{"formula": "a C dangling bond (backed by three Si) with added F near the interface of Al2O3 on 4H-SiC(0001)", "case": "1.0 Å into the 4H-SiC from interface 2, the C face, (000-1), of 4H-SiC against Al2O3", "xc": "DFT (r2SCAN)", "remark": "one site in one model; the site was built around H, so may be tight; a lower structure may be missing; the passivant doesn't stay bonded at the defect; the defect moves or rebonds away from this site; not checked against measurements", "binding energy of F relative to a free F atom (positive if bound), charge state -1 before and after binding [eV]": 4.81}
{"formula": "dissociation of adsorbed Si3H8 into adsorbed SiH3SiHSiH3 and H on O-covered, Si-terminated tetragonal MoSi2(112) (12.1 O nm⁻²)", "case": "in-plane cell area 1.24 nm²", "xc": "harmonic transition-state theory on RPBE//rev-vdW-DF2", "remark": "the surface itself rearranges; the layer has a lower arrangement that the search missed; may include a further rebuilding of the surface; the reactant is unbound in this method, so this means little", "base-10 logarithm of the forward reaction rate constant in s⁻¹ at 200 °C": 0.7, "base-10 logarithm of the forward reaction rate constant in s⁻¹ at 300 °C": 2.8, "base-10 logarithm of the forward reaction rate constant in s⁻¹ at 400 °C": 4.3}